Computed values

When a surface O atom (bonded to Zr, and to Hf of the adsorbate; accepting an H bond from O; 0.4 Å above the adsorbate-free surface's top heavy atom) beside the adsorbed product of the step O-Hf(NMe2)3* + H2O → O-Hf(NMe2)2(OH)* + HNMe2 (earlier: Hf(NMe2)4 binds at O-H and loses NMe2 as HNMe2) on surface-hydroxylated m-ZrO₂(-111) (4.5 OH_br/nm²) (at a coverage of 0.75/nm²) is calculated with r2SCAN on r2SCAN+rVV10 geometries (remark: the product may have lower forms), the atoms-in-molecules (AIM) charge on O in the ground state is -1.24 e and the final-state Bader charge of O, including the core-hole charge is -0.75 e.
We ran transition-state theory on PBEsol with r2SCAN+rVV10's prefactor on a Cu adatom on Nb(100) (remark: the same calculation in r2SCAN+rVV10 missed its lab check on barriers) and found that its site-to-site jump frequency per path along the easiest direction at 25 °C is 0.64 s⁻¹, its site-to-site jump frequency per path along the easiest direction at 100 °C is 220 s⁻¹, its site-to-site jump frequency per path along the easiest direction at 250 °C is 180000 s⁻¹ and its site-to-site jump frequency per path along the easiest direction at 400 °C is 7.2e+06 s⁻¹.
We ran ωB97X-D3(BJ) on the reaction of Zr(NH₂)F₃ with NH₃ to form Zr(NH₂)₂F₂ and HF in the gas phase and found that its ΔS_rxn at 298 K and 1 bar is -7.6 J/(mol K) and its ΔZPVE from reactants to products is -6.1 kJ/mol.
We ran DD-RSH-CAM on Co on Hf's site in HfZrO4 (P-1) (an ordered alloy) (remark: less sure for a partly filled d or f shell; this method missed its lab check) and found that its (2+/0) thermodynamic transition level above the valence band edge is 1.48 eV, its (2+/0) thermodynamic transition level below the conduction band edge is 5.04 eV, its (0/1-) thermodynamic transition level above the valence band edge is 1.79 eV, its (0/1-) thermodynamic transition level below the conduction band edge is 4.74 eV, its (1-/2-) thermodynamic transition level above the valence band edge is 2.72 eV and its (1-/2-) thermodynamic transition level below the conduction band edge is 3.80 eV.
We ran r2SCAN+rVV10 on (Zn, Hf) co-doped layered hexagonal Al₀.₇₅Sc₀.₂₅N with 8.33% Zn and 8.33% Hf on the cation sites, layers held flat (no applied stress, one SQS realization with cell contents Al₂₈Sc₁₂Hf₄Zn₄N₄₈) and found that its mean Bader charge on Al atoms is 2.51 e, its mean Bader charge on Hf atoms is 2.36 e, its mean Bader charge on Sc atoms is 1.89 e, its mean Bader charge on Zn atoms is 1.12 e and its mean Bader charge on N atoms is -2.22 e.
We ran rev-vdW-DF2 on an ordered monolayer of the thiol C10H5F17S (R-SH → RS* + ½ H2, R = 1H,1H,2H,2H-perfluorodecyl) on bare ZrN(100) (2.73 molecules per nm², 2 per cell) (remark: not checked against measurements) and found that its monolayer formation energy per molecule from the uncoated substrate and the vapor (negative values favorable) is -2.61 eV, its ΔE_rxn per unit area (vs uncoated surface + gas, negative if exothermic) is -7.1 eV/nm² and its WF of the uncoated surface is 2.73 eV.
When diffusion of the interstitial Cu along the Σ17 (410)[001] symmetric tilt grain boundary in rock-salt TiN is calculated with DFT (PBEsol) (remark: not checked against measurements), the migration barrier along [001] is 0.61 eV.
We ran LAK on r2SCAN geometries on the metal with the most spin at an O vacancy (charge +1) in amorphous In-Ga oxide (In:Ga = 3:1) (remark: not checked against measurements; a learned potential made the glass; the isotropic part lacks core polarization; such forms are almost never the stable ones; some sites may ionize in a larger cell) and found that its mean isotropic hyperfine constant a_iso for ⁶⁹Ga over 10 sites where that is Ga is 1669 MHz, its lowest isotropic hyperfine constant a_iso for ⁶⁹Ga of 10 sites where that is Ga is 1025 MHz, its maximum ⁶⁹Ga A_iso over 10 sites where that is Ga is 2392 MHz and its 1σ scatter of the ⁶⁹Ga Fermi contact term A_iso across 10 sites where that is Ga is 448 MHz.